{"formula": "Sr2 Zn3", "sg": "P-3m1", "xc": "PBEsol", "near-Fermi-level density of states (DOS, window half-width ≈ 0.2 eV) [states/eV per atom]": 0.775, "modulus of rigidity (Hill average) [GPa]": 15.25, "VRH-averaged elastic modulus E [GPa]": 38.90, "C11 [GPa]": 75.28, "C12 [GPa]": 22.12, "C13 [GPa]": 8.82}
{"formula": "C2 Hf4 S1 Si1", "sg": "P-6m2", "xc": "r2SCAN", "near-Fermi-level density of states (DOS, window half-width ≈ 0.2 eV) [states/eV per atom]": 0.337}
{"formula": "As1 Cs1", "sg": "Cmcm", "xc": "HSE03", "near-Fermi-level density of states (DOS, window half-width ≈ 0.2 eV) [states/eV per atom]": 0.445}
{"formula": "Nb1 Te4 W1", "sg": "Cm", "xc": "r2SCAN", "near-Fermi-level density of states (DOS, window half-width ≈ 0.2 eV) [states/eV per atom]": 0.389}
{"formula": "SrMg3Ag2", "sg": "P6/mmm", "xc": "HSE06", "near-Fermi-level density of states (DOS, window half-width ≈ 0.2 eV) [states/eV per atom]": 0.427}
{"formula": "La1 Rh2 Zn3", "sg": "P6/mmm", "case": "[1-100] axis strained by +2%, remaining dimensions unchanged", "xc": "r2SCAN", "near-Fermi-level density of states (DOS, window half-width ≈ 0.2 eV) [states/eV per atom]": 0.480, "E_strained − E_unstrained [meV atom⁻¹]": 2.925, "axial stress under uniaxial loading (tensile positive) [GPa]": 2.682}
{"formula": "Ge3S2Se3Te", "sg": "P3m1", "xc": "r2SCAN-L", "near-Fermi-level density of states (DOS, window half-width ≈ 0.2 eV) [states/eV per atom]": 0.313}
{"formula": "TiCuIn", "sg": "P63mc", "case": "on the lattice of HfCuIn", "xc": "WC", "near-Fermi-level density of states (DOS, window half-width ≈ 0.2 eV) [states/eV per atom]": 0.465}
{"formula": "Hf1 Sn2", "sg": "Cmcm", "xc": "r2SCAN+rVV10", "near-Fermi-level density of states (DOS, window half-width ≈ 0.2 eV) [states/eV per atom]": 0.324}
{"formula": "Nb1 S6 V2", "sg": "R-3", "xc": "LDA", "near-Fermi-level density of states (DOS, window half-width ≈ 0.2 eV) [states/eV per atom]": 0.715, "DOS spin polarization near E_F [%]": 5.04, "maximum local spin moment [Bohr magnetons]": 0.420}
{"formula": "Si4Ge3Sn", "sg": "Cm", "case": "-3% biaxial strain in the (001) plane, other dimensions held", "xc": "PBEsol", "near-Fermi-level density of states (DOS, window half-width ≈ 0.2 eV) [states/eV per atom]": 0.063, "E_strained − E_unstrained [meV atom⁻¹]": 20.33, "mean biaxial stress (tension positive) [GPa]": -4.908}
{"formula": "Al1 Ga1 Ti1", "sg": "P4/nmm", "xc": "r2SCAN-L", "near-Fermi-level density of states (DOS, window half-width ≈ 0.2 eV) [states/eV per atom]": 0.539}
{"formula": "Al1 In1 O3", "sg": "Pm-3m", "xc": "MS2", "near-Fermi-level density of states (DOS, window half-width ≈ 0.2 eV) [states/eV per atom]": 0.242}
{"formula": "LaAl2Sb", "sg": "P4/mmm", "case": "on the lattice of LaSn2Sb", "xc": "r2SCAN+SOC", "near-Fermi-level density of states (DOS, window half-width ≈ 0.2 eV) [states/eV per atom]": 0.565, "mean Fermi speed [10⁵ m/s]": 7.059}
{"formula": "B1 Tb2", "sg": "R-3m", "xc": "PBEsol", "near-Fermi-level density of states (DOS, window half-width ≈ 0.2 eV) [states/eV per atom]": 4.560, "mean Fermi speed [10⁵ m/s]": 0.649, "DOS spin polarization near E_F [%]": -71.47, "modulus of rigidity (Hill average) [GPa]": 12.20, "VRH-averaged elastic modulus E [GPa]": 32.59, "C11 [GPa]": 48.50}
{"formula": "Ir1 Ta1 Zn1", "sg": "Imm2", "xc": "r2SCAN", "near-Fermi-level density of states (DOS, window half-width ≈ 0.2 eV) [states/eV per atom]": 0.507, "mean Fermi speed [10⁵ m/s]": 5.174, "directionally averaged bare plasma frequency [eV]": 5.049, "product of resistivity and electron mean free path, averaged over directions [10⁻¹⁶ Ω m²]": 11.07}
{"formula": "L21 MnRh₂Al", "xc": "HSE06", "near-Fermi-level density of states (DOS, window half-width ≈ 0.2 eV) [states/eV per atom]": 0.279, "DOS spin polarization near E_F [%]": 8.40, "maximum local spin moment [Bohr magnetons]": 4.199}
{"formula": "C5 Nb2 V1 W2", "sg": "P3m1", "xc": "PBEsol", "near-Fermi-level density of states (DOS, window half-width ≈ 0.2 eV) [states/eV per atom]": 0.578, "modulus of rigidity (Hill average) [GPa]": 163.5, "VRH-averaged elastic modulus E [GPa]": 421.3, "C11 [GPa]": 567.3, "C12 [GPa]": 209.4, "C13 [GPa]": 158.8}
{"formula": "Co2 Fe1 Ga1", "sg": "Fm-3m", "case": "(001) biaxial strain, ε = +2.4%", "xc": "rSCAN", "near-Fermi-level density of states (DOS, window half-width ≈ 0.2 eV) [states/eV per atom]": 0.454, "mean Fermi speed [10⁵ m/s]": 4.449, "DOS spin polarization near E_F [%]": -18.98, "maximum local spin moment [Bohr magnetons]": 2.936}
{"formula": "As1 Ga1 In1 N1", "sg": "Pmn2₁", "xc": "PBEsol", "near-Fermi-level density of states (DOS, window half-width ≈ 0.2 eV) [states/eV per atom]": 0.025}
{"formula": "Hf₂CS MAX phase", "xc": "PBEsol+SOC", "near-Fermi-level density of states (DOS, window half-width ≈ 0.2 eV) [states/eV per atom]": 0.181}
{"formula": "Cu2 Ni1 Sc3", "sg": "Cmmm", "xc": "LDA", "near-Fermi-level density of states (DOS, window half-width ≈ 0.2 eV) [states/eV per atom]": 0.717}
{"formula": "As1 Fe1 Ga2 S3", "sg": "Cm", "case": "in the Ga₂AlAsS₃ lattice", "xc": "PBEsol", "near-Fermi-level density of states (DOS, window half-width ≈ 0.2 eV) [states/eV per atom]": 0.627, "DOS spin polarization near E_F [%]": -26.46, "maximum local spin moment [Bohr magnetons]": 2.928}
{"formula": "Cu2 O4 Si1 Zn1", "sg": "I-4", "xc": "PBEsol", "near-Fermi-level density of states (DOS, window half-width ≈ 0.2 eV) [states/eV per atom]": 0.557}